According to r²SCAN-D4//ωB97X-D3(BJ), the gas-phase dissociative electron attachment e⁻ + AlH(NH2) → AlH⁻ + NH2 (remark: not checked against measurements) has a thermochemical reaction threshold ΔE(0 K) of 2.83 eV.
At the r²SCAN-D4//ωB97X-D3(BJ) level, the gas-phase dissociative electron attachment e⁻ + MoClBr2 → MoClBr + Br⁻ (remark: not checked against measurements) shows a thermochemical reaction threshold ΔE(0 K) of 0.12 eV.
At the ωB97M-V//ωB97X-D3(BJ) level, the formation of the CF3CFCl⁺/F⁻ ion pair in electron collisions with free C2F5Cl molecules (parent molecule: chloropentafluoroethane) (remark: not checked against measurements) shows a thermochemical reaction threshold ΔE(0 K) of 10.51 eV.
According to B2GP-PLYP-D3(BJ)//ωB97X-D3(BJ), Br⁺ fragment ion production via e⁻ + SiBr2I → SiBrI + Br⁺ + 2e⁻ in the gas phase (remark: not checked against measurements) has a thermochemical reaction threshold ΔE(0 K) of 13.93 eV.
At the B2GP-PLYP-D3(BJ)//ωB97X-D3(BJ) level, the gas-phase dissociative ionization e⁻ + BCl(NH3) → BCl⁺ + NH3 + 2 e⁻ (remark: not checked against measurements) shows a thermochemical reaction threshold ΔE(0 K) of 9.96 eV.
According to ωB97M-V//ωB97X-D3(BJ), the gas-phase dissociative electron attachment e⁻ + ZnCl2(PH3) → ZnCl(PH3)⁻ (as loosely held pieces) + Cl (remark: not checked against measurements) has a thermochemical reaction threshold ΔE(0 K) of 2.46 eV.
At the PBE0-D3(BJ)//ωB97X-D3(BJ) level, the gas-phase ion-pair formation e⁻ + Y(SMe)3 → Y(SMe)2⁺ + SMe⁻ + e⁻ (remark: not checked against measurements) shows a thermochemical reaction threshold ΔE(0 K) of 7.84 eV.
At the CCSD(T)//ωB97X-D3(BJ) level, the formation of the MoOBr2⁺/Br⁻ ion pair in electron collisions with free MoOBr3 molecules (remark: not checked against measurements; some of this molecule's thresholds have a large triples correction) shows a thermochemical reaction threshold ΔE(0 K) of 8.41 eV.